Calculated properties

tetragonal In3Hf [I4/mmm] by r2SCAN => average volume per atom 22.0 Å3/atom
monoclinic Co2FeMgC [C2/m] by r2SCAN => C11 258 GPa, C12 106 GPa, C13 48.8 GPa, C22 266 GPa, C23 63.6 GPa, C33 307 GPa
RbBa2V2F11 [I4/mmm] by r2SCAN+U => heat of formation -3.60 eV per atom
orthorhombic Fe4CaO6 [Cmcm] by HSE06 => calculated energy gap 1.47 eV
hexagonal BiBaNa [P-62m] by r2SCAN => electronic band gap at the r2SCAN level without SOC 0.92 eV
orthorhombic RuY4Ge8 [Pmm2] by r2SCAN => color coordinate L* 73, colour parameter a* 2, CIELAB b* (+ yellow, − blue) 1, C*_ab 2
triclinic C2H6N2S [P-1] by r2SCAN+rVV10 => Pugh's ratio B/G 2.20, longitudinal sound velocity v_L 3.73 km/s, transverse wave speed c_T 1.98 km/s, average sound velocity 2.22 km/s, Debye temperature 311 K, minimal lattice thermal conductivity (k_min) 0.95 W/m·K
CuMnNp2O8 [P-1] by r2SCAN+U => Cu-site μ_spin magnitude (incl. SOC) 0.64 μ_B, Mn-site μ_spin magnitude (incl. SOC) 3.28 μ_B, net spin moment μ_S from a spin-orbit calculation 0.95 μB per formula unit
Nb3Al2N [P4132] by r2SCAN => reflectivity at 450 nm 48 %, reflectivity at 550 nm 51 %, reflectivity at 633 nm 57 %, reflectivity at 650 nm 57 %
orthorhombic Ag2SiTe3 [Imm2] by r2SCAN+rVV10 => absorption cross section per unit volume of a small sphere in water from 400 to 700 nm 6.6 μm²/μm³, absorption cross section per unit volume of a small sphere in water from 700 to 1350 nm 3.8 μm²/μm³
monoclinic UCu2Na2Se4 [C2/m] by r2SCAN shifted to the HSE06 gap => index of refraction at 589 nm for light polarized perpendicular to the ab-plane 2.57, index of refraction for a-polarized light (589 nm) 3.05, index of refraction for b-polarized light (589 nm) 3.39
monoclinic Bi3Sb2 [Cm] by r2SCAN+rVV10 => heat of formation -0.01 eV per atom